Relaxed structures from a DFT study of interstitial Zn at the As core of the 90° Shockley partial in AlAs (F-43m)

They can include metastable forms and reference structures, such as a clean host or a free molecule. Learned potentials proposed many of the starting structures, and made any amorphous part.

The defect in the dipole's cell (Al288As288Zn, charge -3, net moment 1 μB), relaxed in r2SCAN:
577
Lattice="19.6482 -19.728 0.0167 22.0094 19.728 -0.0284 0 0 16.0645" pbc="T T T"
As 20.42 -16.861 0.042
Al 22.715 -16.023 0.035
As 15.666 -13.577 0.027
As 22.616 -13.563 0.021
Al 17.989 -12.755 0.024
Al 24.904 -12.696 0.006
As 10.973 -10.269 0.012
As 17.972 -10.288 0.016
Al 13.316 -9.456 0.007
Al 20.295 -9.462 0.011
As 20.342 -7 0.009
Al 15.718 -6.169 0.006
Al 22.664 -6.163 0.002
Al 29.519 -6.235 -0.001
Al 8.62 -6.118 0.018
As 36.343 -3.785 -0.005
As 8.539 -3.662 0.027
As 15.851 -3.709 0.001
As 22.791 -3.706 0.003
Al 3.871 -2.864 0.016
Al 18.211 -2.887 0.005
As 18.557 -0.442 -0.004
As 38.363 -0.447 0.013
Al 1.249 0.427 0.017
Al 7.954 0.414 0.043
As 21.159 2.862 -0.009
As 35.447 2.859 0.039
Al 37.78 3.682 0.022
Al 16.667 3.759 -0.006
As 16.738 6.2 -0.013
As 23.612 6.162 -0.012
Al 19.039 6.991 -0.01
Al 25.938 6.996 -0.016
As 19.074 9.436 -0.014
As 25.992 9.459 -0.012
Al 21.379 10.255 -0.018
Al 28.317 10.292 -0.017
As 28.31 12.756 -0.012
Al 16.75 13.499 -0.019
Al 23.665 13.556 -0.014
As 23.584 16.01 -0.018
Al 18.95 16.818 -0.009
As 3.559 -0.413 0.079
Al 36.052 0.44 0.106
Al 13.962 0.622 0.261
Al 11.646 0.62 1.374
As 12.267 -3.588 1.866
Al 31.062 0.408 1.866
As 10.95 2.945 1.927
As 19.14 -13.595 2.036
As 26.056 -13.51 1.998
Al 14.44 -12.816 2.037
Al 21.453 -12.756 2.03
As 14.462 -10.32 2.025
As 21.438 -10.294 2.02
As 28.339 -10.245 1.994
Al 16.796 -9.483 2.028
Al 30.654 -9.468 2.003
Al 9.815 -9.401 2.022
Al 23.747 -9.446 2.016
As 16.852 -7.008 2.029
As 23.792 -6.99 2.012
As 30.659 -7.033 2.006
As 9.845 -6.907 2.022
Al 19.19 -6.182 2.02
Al 26.105 -6.158 2.002
Al 32.962 -6.241 1.997
Al 12.197 -6.076 1.959
As 32.965 -3.809 1.974
As 5.065 -3.666 2.041
As 19.325 -3.718 2.026
As 26.21 -3.704 2.002
Al 35.246 -2.98 2.021
Al 21.667 -2.875 2.012
Al 28.526 -2.878 1.993
Al 14.705 -2.831 1.992
As 35.047 -0.561 2.038
As 21.954 -0.422 2.017
As 28.737 -0.42 1.986
Al 17.527 0.396 2.034
Al 24.293 0.424 1.99
Al 39.526 0.384 1.969
As 31.664 2.82 1.962
As 4.217 2.872 2.023
As 17.743 2.858 2
As 24.631 2.876 1.987
Al 34.083 3.601 1.994
Al 20.045 3.692 2.006
Al 26.992 3.693 1.958
Al 6.477 3.769 1.976
Al 13.216 3.807 1.969
As 34.094 6.097 1.988
As 13.281 6.245 1.993
As 20.163 6.151 2
As 27.1 6.165 1.982
Al 8.705 7.042 1.96
Al 15.592 6.996 1.994
Al 22.474 6.986 1.998
Al 29.446 6.976 1.96
As 15.612 9.437 1.987
As 22.526 9.444 1.998
As 29.498 9.462 1.981
Al 17.917 10.24 1.991
Al 24.838 10.289 1.998
As 17.907 12.682 1.984
As 24.83 12.751 2.004
Al 20.208 13.494 1.977
Al 27.146 13.599 2.002
As 20.144 15.93 1.951
Al 22.402 16.832 1.985
As 22.184 19.293 1.96
As 16.927 -16.923 2.067
Al 19.242 -16.058 2.063
Al 7.383 -2.784 2.07
As 15.255 -0.432 2.066
Al 4.688 0.431 2.088
As 7.067 -0.333 2.192
As 11.788 -0.391 3.679
Zn 36.665 -0.409 3.839
Al 11.21 -2.766 3.934
As 31.933 -0.476 3.941
As 15.581 -13.734 4.042
As 22.614 -13.572 4.035
Al 17.918 -12.839 4.041
Al 24.913 -12.724 4.021
As 17.94 -10.354 4.03
As 10.967 -10.274 4.028
As 24.894 -10.267 4.018
Al 20.266 -9.497 4.026
Al 13.302 -9.437 4.022
Al 27.2 -9.435 4.005
As 20.332 -7.029 4.023
As 27.228 -6.985 4.01
As 13.337 -6.939 4
Al 22.652 -6.173 4.018
Al 29.54 -6.182 4.007
Al 15.694 -6.149 4.034
Al 8.692 -6.009 4.034
As 36.414 -3.806 4.016
As 15.798 -3.678 4.043
As 22.787 -3.714 4.018
As 29.6 -3.733 4.007
As 8.732 -3.494 4.046
Al 3.825 -2.871 4.042
Al 18.179 -2.874 4.03
Al 25.11 -2.866 4.01
Al 31.904 -2.938 3.986
As 3.486 -0.42 4.047
As 25.37 -0.411 4.01
Al 14.081 0.389 4.04
Al 20.865 0.408 4.048
Al 27.691 0.432 4.003
As 35.138 2.741 4.042
As 14.304 2.866 3.962
As 21.172 2.862 4.013
As 28.098 2.879 3.994
As 7.555 3.026 4.008
Al 37.626 3.471 4.044
Al 16.604 3.68 3.998
Al 23.5 3.704 4.002
Al 30.471 3.682 3.965
Al 9.853 3.805 3.957
As 16.711 6.138 3.996
As 23.627 6.168 4.003
As 30.579 6.156 3.986
As 9.85 6.251 3.959
Al 12.148 7.042 3.998
Al 19.016 6.964 4.005
Al 25.955 7.005 3.994
Al 32.93 6.962 3.997
As 19.057 9.418 4.003
As 12.154 9.478 3.998
As 26.016 9.476 4.001
Al 14.469 10.247 3.993
Al 21.364 10.25 4.006
Al 28.345 10.325 3.992
As 14.472 12.683 3.981
As 21.344 12.702 4.009
As 28.37 12.81 4
Al 16.775 13.486 4.001
Al 23.641 13.553 4.01
As 23.541 16.008 4.018
Al 19.09 16.691 4.015
As 20.415 -16.882 4.065
Al 22.715 -16.034 4.051
As 38.929 -0.625 4.064
As 18.534 -0.427 4.092
Al 1.149 0.392 4.066
Al 34.169 0.392 4.108
Al 8.07 0.632 4.28
Al 10.381 0.62 5.39
As 10.971 2.958 5.942
As 19.118 -13.622 6.049
As 26.054 -13.508 6.041
Al 14.422 -12.838 6.043
Al 21.436 -12.77 6.04
As 14.456 -10.338 6.023
As 21.429 -10.304 6.034
As 28.341 -10.245 6.009
Al 16.789 -9.501 6.033
Al 30.651 -9.453 6.017
Al 9.814 -9.403 6.036
Al 23.741 -9.448 6.021
As 16.856 -7.027 6.026
As 23.79 -6.99 6.024
As 30.663 -7.014 6.013
As 9.843 -6.911 6.039
Al 19.191 -6.193 6.029
Al 26.105 -6.154 6.017
Al 32.974 -6.246 6.002
Al 12.193 -6.077 6.025
As 32.995 -3.816 5.977
As 5.041 -3.702 6.036
As 19.331 -3.731 6.026
As 26.213 -3.698 6.021
As 12.256 -3.586 6.026
Al 35.262 -2.966 6.014
Al 21.671 -2.884 6.028
Al 28.527 -2.868 6.016
Al 7.346 -2.806 6.037
As 35.397 -0.56 5.97
As 21.989 -0.433 6.038
As 28.721 -0.41 6.042
Al 24.304 0.429 6.031
Al 31.027 0.422 5.98
As 38.894 2.743 6.047
As 4.209 2.876 6.044
As 17.718 2.855 6.015
As 24.623 2.881 6.02
As 31.583 2.852 5.999
Al 33.991 3.629 6.042
Al 13.256 3.743 5.979
Al 20.035 3.682 6.016
Al 26.967 3.716 6.014
Al 6.476 3.769 6.04
As 20.158 6.144 6.014
As 34.067 6.114 6.025
As 13.279 6.196 5.992
As 27.093 6.182 6.013
Al 8.706 7.036 5.977
Al 15.587 6.975 6
Al 22.473 6.976 6.013
Al 29.432 7.005 6.002
As 15.614 9.416 5.992
As 22.522 9.434 6.014
As 29.491 9.481 6.007
Al 17.915 10.236 6.013
Al 24.836 10.273 6.011
As 17.903 12.678 6.022
As 24.82 12.732 6.013
Al 20.203 13.498 6.041
Al 27.135 13.572 6.007
Al 22.388 16.838 6.049
Al 19.2 -16.091 6.064
Al 14.663 -2.806 6.069
As 6.784 -0.406 6.107
Al 4.513 0.416 6.086
Al 17.349 0.408 6.084
As 20.131 15.928 6.086
As 22.135 19.296 6.11
As 14.967 -0.355 6.193
Al 39.384 0.293 6.261
As 10.243 -0.403 7.679
Al 10.853 -2.786 7.939
As 32.21 -0.456 7.89
As 22.616 -13.563 8.046
Al 24.905 -12.687 8.033
As 17.943 -10.337 8.045
As 24.894 -10.238 8.03
Al 13.311 -9.462 8.031
Al 20.271 -9.487 8.041
Al 27.205 -9.422 8.015
As 13.366 -6.981 8.009
As 20.333 -7.019 8.041
As 27.242 -6.971 8.02
Al 15.715 -6.173 8.033
Al 22.657 -6.171 8.036
Al 29.556 -6.167 8.018
As 15.85 -3.712 8.031
As 22.789 -3.711 8.04
As 29.637 -3.713 8.011
Al 18.209 -2.888 8.038
Al 25.116 -2.862 8.035
Al 31.948 -2.915 7.974
As 18.559 -0.442 8.032
Al 20.878 0.408 8.035
As 35.203 2.758 8.033
As 7.62 2.888 8.018
As 21.163 2.862 8.03
As 28.098 2.888 8.037
As 14.386 3.02 8.013
Al 37.651 3.51 8.042
Al 23.492 3.701 8.035
Al 30.468 3.703 8.025
Al 9.87 3.787 7.956
Al 16.67 3.758 8.024
As 9.842 6.232 7.98
As 16.74 6.199 8.017
As 23.616 6.161 8.027
As 30.576 6.173 8.024
Al 12.147 7.012 8
Al 19.04 6.994 8.023
Al 25.943 6.991 8.031
Al 32.929 6.97 8.042
As 19.072 9.44 8.023
As 12.147 9.453 8.001
As 25.994 9.454 8.026
Al 14.466 10.211 7.997
Al 21.379 10.254 8.03
Al 28.318 10.287 8.026
As 14.466 12.64 7.979
As 21.365 12.699 8.045
As 28.31 12.751 8.022
Al 16.746 13.498 8.026
Al 23.661 13.552 8.031
As 23.576 16.004 8.044
As 20.419 -16.877 8.068
Al 22.71 -16.026 8.061
As 15.59 -13.7 8.052
Al 17.924 -12.82 8.053
As 10.966 -10.266 8.054
Al 8.619 -6.122 8.051
As 36.355 -3.794 8.051
As 8.539 -3.665 8.057
Al 3.862 -2.869 8.065
As 38.086 -0.492 8.143
As 3.541 -0.419 8.149
As 25.378 -0.407 8.055
Al 34.58 0.346 8.067
Al 1.217 0.402 8.132
Al 7.956 0.412 8.073
Al 27.699 0.441 8.07
Al 18.96 16.87 8.059
Al 13.963 0.621 8.29
Al 11.647 0.618 9.404
As 12.268 -3.587 9.895
Al 31.152 0.406 9.881
As 26.056 -13.507 10.024
As 14.463 -10.312 10.047
As 21.445 -10.286 10.046
As 28.334 -10.246 10.02
Al 30.646 -9.474 10.025
Al 23.755 -9.437 10.043
As 23.806 -6.981 10.041
As 30.647 -7.04 10.024
Al 32.967 -6.323 10
Al 19.192 -6.179 10.05
Al 12.199 -6.075 9.986
Al 26.121 -6.146 10.032
As 32.963 -3.913 9.96
As 26.24 -3.691 10.034
Al 21.669 -2.872 10.05
Al 28.562 -2.866 10.025
Al 14.704 -2.83 10.021
Al 39.37 0.336 9.991
As 31.668 2.834 10.006
As 4.223 2.874 10.047
As 10.95 2.943 9.958
As 17.741 2.861 10.033
As 24.631 2.879 10.048
Al 20.043 3.694 10.041
Al 6.48 3.772 10.002
Al 13.216 3.805 9.999
As 34.103 6.095 10.049
As 13.281 6.242 10.024
As 20.162 6.152 10.033
As 27.099 6.17 10.045
Al 8.704 7.041 9.987
Al 15.593 6.993 10.025
Al 22.474 6.983 10.038
As 15.612 9.433 10.019
As 22.528 9.44 10.039
As 29.498 9.47 10.037
Al 17.914 10.246 10.03
Al 24.84 10.285 10.036
As 17.896 12.69 10.036
As 24.836 12.746 10.04
Al 20.188 13.529 10.04
Al 27.151 13.595 10.038
As 20.102 15.972 10.049
Al 22.375 16.835 10.042
As 16.937 -16.919 10.062
Al 19.24 -16.051 10.062
As 19.144 -13.586 10.055
Al 14.445 -12.805 10.056
Al 21.456 -12.748 10.05
Al 16.798 -9.477 10.051
Al 9.817 -9.397 10.066
As 16.854 -7.003 10.055
As 9.847 -6.905 10.056
As 5.075 -3.671 10.076
As 19.327 -3.715 10.057
Al 35.209 -3.048 10.08
Al 7.391 -2.785 10.102
As 15.254 -0.431 10.096
As 21.958 -0.419 10.066
As 28.833 -0.411 10.054
Al 4.712 0.434 10.121
Al 17.524 0.399 10.066
Al 24.299 0.426 10.073
Al 34.095 3.596 10.054
Al 26.989 3.7 10.071
Al 29.442 6.988 10.053
As 22.072 19.284 10.064
As 7.085 -0.333 10.225
As 34.738 -0.629 10.397
As 32.504 -0.624 11.622
As 11.792 -0.392 11.711
Al 24.921 -12.717 12.048
As 24.9 -10.26 12.047
Al 13.309 -9.424 12.048
Al 27.207 -9.432 12.034
As 27.239 -6.983 12.039
As 13.34 -6.929 12.028
Al 22.671 -6.156 12.047
Al 29.552 -6.182 12.035
As 22.808 -3.7 12.046
As 29.612 -3.732 12.04
Al 31.939 -3.023 11.962
Al 25.135 -2.853 12.047
Al 11.215 -2.766 11.966
As 35.449 2.84 12.033
As 14.301 2.867 11.995
As 21.166 2.864 12.05
As 7.553 3.028 12.039
Al 16.6 3.684 12.032
Al 37.784 3.675 12.033
Al 9.852 3.804 11.988
As 16.707 6.143 12.032
As 23.624 6.167 12.042
As 9.847 6.25 11.988
Al 12.146 7.04 12.027
Al 19.013 6.965 12.038
Al 25.949 7.011 12.044
As 19.056 9.418 12.036
As 12.149 9.475 12.024
As 26.018 9.48 12.04
Al 14.467 10.233 12.027
Al 21.36 10.254 12.041
Al 28.346 10.332 12.038
As 14.461 12.666 12.017
As 21.346 12.707 12.043
As 28.376 12.814 12.037
Al 23.645 13.552 12.041
As 23.553 16.006 12.045
Al 18.948 16.824 12.046
As 20.429 -16.859 12.072
Al 22.728 -16.019 12.07
As 15.666 -13.584 12.064
As 22.622 -13.558 12.058
Al 17.988 -12.756 12.063
As 10.977 -10.27 12.067
As 17.975 -10.29 12.057
Al 20.297 -9.462 12.055
As 20.351 -7.001 12.052
Al 15.698 -6.141 12.062
Al 8.697 -6.007 12.068
As 36.343 -3.794 12.101
As 15.798 -3.672 12.073
As 8.741 -3.493 12.077
Al 3.835 -2.868 12.07
Al 18.179 -2.87 12.061
As 3.502 -0.415 12.068
As 18.526 -0.423 12.125
As 25.456 -0.407 12.054
As 38.352 -0.441 12.07
Al 1.177 0.417 12.063
Al 14.082 0.389 12.071
Al 20.856 0.411 12.085
Al 27.835 0.387 12.14
As 28.171 2.854 12.067
Al 30.574 3.621 12.055
Al 23.493 3.706 12.052
As 30.616 6.118 12.053
Al 32.957 6.964 12.054
Al 16.753 13.493 12.05
Al 36.044 0.414 12.174
Al 8.088 0.639 12.307
Al 10.392 0.625 13.425
Al 32.689 0.408 13.897
As 28.34 -10.249 14.041
Al 30.651 -9.458 14.047
As 30.658 -7.023 14.048
Al 32.971 -6.259 14.04
Al 26.109 -6.162 14.048
As 32.961 -3.829 14.023
As 26.219 -3.716 14.049
Al 24.324 0.422 14.045
As 31.924 2.799 13.998
As 17.711 2.856 14.049
As 24.639 2.878 14.049
As 10.971 2.964 13.976
Al 13.256 3.749 14.012
Al 20.025 3.683 14.048
Al 26.996 3.705 14.047
As 20.152 6.143 14.045
As 13.277 6.202 14.025
As 27.1 6.175 14.045
Al 8.707 7.034 14.008
Al 15.584 6.984 14.038
Al 22.466 6.976 14.044
Al 29.444 6.99 14.037
As 15.609 9.428 14.036
As 22.523 9.432 14.04
As 29.499 9.472 14.042
Al 17.915 10.236 14.045
Al 24.834 10.277 14.043
As 17.905 12.68 14.049
As 24.827 12.734 14.041
Al 20.192 13.536 14.047
Al 27.14 13.578 14.037
As 16.955 -16.867 14.093
Al 19.27 -16.035 14.086
As 19.158 -13.571 14.076
As 26.053 -13.506 14.073
Al 14.494 -12.751 14.072
Al 21.469 -12.744 14.071
As 14.484 -10.273 14.057
As 21.446 -10.282 14.065
Al 16.819 -9.46 14.066
Al 9.818 -9.398 14.069
Al 23.753 -9.441 14.053
As 16.869 -6.995 14.058
As 23.795 -6.987 14.055
As 9.846 -6.907 14.073
Al 19.205 -6.174 14.06
Al 12.196 -6.075 14.059
As 5.053 -3.698 14.061
As 19.339 -3.717 14.055
As 12.257 -3.585 14.06
Al 21.681 -2.876 14.054
Al 28.524 -2.853 14.058
Al 35.194 -2.908 14.084
Al 7.357 -2.803 14.066
Al 14.664 -2.806 14.102
As 29.029 -0.482 14.079
As 6.805 -0.403 14.129
As 22 -0.427 14.06
Al 4.541 0.427 14.096
Al 17.342 0.409 14.117
Al 39.437 0.412 14.073
As 4.206 2.884 14.073
Al 34.262 3.668 14.054
Al 6.475 3.772 14.072
As 34.174 6.147 14.052
As 20.108 15.993 14.051
Al 22.388 16.846 14.052
As 22.127 19.307 14.062
As 14.962 -0.355 14.227
As 35.006 -0.435 14.183
As 10.243 -0.4 15.715
As 31.661 -0.615 15.815
As 13.369 -6.976 16.048
Al 31.831 -3.017 16.019
Al 10.854 -2.784 15.975
Al 27.766 0.371 15.966
As 28.163 2.84 16.022
As 14.384 3.022 16.047
Al 30.571 3.6 15.978
Al 23.487 3.701 16.049
Al 9.868 3.791 15.991
As 30.614 6.104 16.014
As 9.842 6.236 16.015
Al 12.148 7.019 16.034
Al 32.95 6.965 16.042
As 12.148 9.461 16.037
Al 14.462 10.237 16.042
As 14.456 12.675 16.039
As 21.37 12.702 16.037
As 24.883 -10.251 16.067
Al 27.193 -9.45 16.052
As 27.209 -7.011 16.058
As 29.548 -3.816 16.058
Al 25.118 -2.862 16.051
As 25.406 -0.414 16.051
Al 20.876 0.408 16.054
As 7.617 2.891 16.052
